DFT results

HISS run on an O vacancy near the interface of HfO2/SiO2 on Si(001) (model 2), 3.1 Å into the amorphous HfO2 from interface 3, the second interface of SiO2 with HfO2, at a site bonded to 3 Hf (remark: one site in one model; shallow levels aren't counted; a nearby site is lower; a lower state of another sort isn't counted; includes a wider rearrangement of the stack; a lower structure may be missing) finished: stable charge with the Fermi level at the VBM of Si = 2 e, stable charge with the Fermi level at the CBM of Si = 0.00 e
HISS run on interstitial Si near the interface of SiO2 on Si(001) (model 3), d = 5.4 Å into Si from interface 1, 4-fold Si coordination for q = +2, 4-fold for q = -1 (remark: one site in one model; shallow levels aren't counted; the defect moves or rebonds away from this site; its depth differs with its charge) finished: stable charge with the Fermi level at the VBM of Si = 2 e, stable charge with the Fermi level at the CBM of Si = 0.00 e
TASK run on Pt_Si point defect near the Si3N4/Si(001) interface, in the silicon, 3.9 Å away from interface 1 (remark: one site in one model; shallow levels aren't counted) finished: stable charge with the Fermi level at the VBM of Si = 0.00 e, stable charge with the Fermi level at the CBM of Si = -1 e
HSE06 run on S_Si point defect near the Si4O5N2/Si(001) interface, in the silicon, 2.9 Å away from interface 1 (remark: one site in one model; shallow levels aren't counted) finished: stable charge with the Fermi level at the VBM of Si = 2 e, stable charge with the Fermi level at the CBM of Si = 0.00 e
r²SCAN run on interstitial H near the interface of ZrO2/SiO2 on Si(001), 0.4 Å into the amorphous ZrO2 from interface 2, the first interface of SiO2 with ZrO2, bonded to 1 O at charge +1, bonded to 2 Zr at charge -1 (remark: one site in one model; shallow levels aren't counted; includes a wider rearrangement of the stack; its depth differs with its charge) finished: stable charge with the Fermi level at the VBM of Si = 1 e, stable charge with the Fermi level at the CBM of Si = -1 e
HISS run on a Si vacancy near the interface of Al2O3 on Si(001), 8.6 Å into the Si from interface 2, the lower (001) face of Si against Al2O3, at a site bonded to 4 Si (remark: one site in one model; shallow levels aren't counted; a nearby site is lower; a lower state of another sort isn't counted; a broken-symmetry spin state) finished: stable charge with the Fermi level at the VBM of Si = 1 e, stable charge with the Fermi level at the CBM of Si = -2 e
r²SCAN run on S-decorated O vacancy close to the interface of HfO2 on Si(001), 0.3 Å into the amorphous HfO2 from interface 1, the upper (001) face of silicon against HfO2 (remark: one site in one model; shallow levels aren't counted; includes a wider rearrangement of the stack) finished: stable charge with the Fermi level at the VBM of Si = 2 e, stable charge with the Fermi level at the CBM of Si = 0.00 e